Calculated properties

When SnY2La4SiC2 (I4/mmm) is calculated with vdW-DF3-opt1, the cell volume per atom is 25.5 Å^3/atom.